Calculated properties

HSE06 at r²SCAN's lattice run on α-quartz SiO2 (P3221), S on O's site next to interstitial H, charge -1, C1 symmetry, local vibrational mode: the only one, mainly a stretch of Si-H finished: harmonic vibrational frequency = 2235 cm⁻¹